First-principles data

1. AlCl₃ on Al/Co-terminated CoAl(110) with 3.3 preadsorbed PF₃ per nm², 0.91 nm² surface supercell: rev-vdW-DF2 shortest bond from adsorbate Al to surface Co 2.28 Å, shortest bond from adsorbate Al to surface Al 2.98 Å, shortest bond from adsorbate Cl to surface Co 2.38 Å, shortest bond from adsorbate Cl to surface Al 2.69 Å, longest Al-Cl bond length within the adsorbate 2.53 Å